Calculated properties

Formula; Space group; Method; Crystallographic density Dx [g/cc]; Energy above the lowest-energy combination of other phases [meV atom⁻¹]; Cohesive energy (E_coh) [eV/atom]; D(EF) [per eV per atom]
Y2CuSb4; C2/m, #12; r2SCAN+rVV10; 7.00; 21; 4.22; 0.27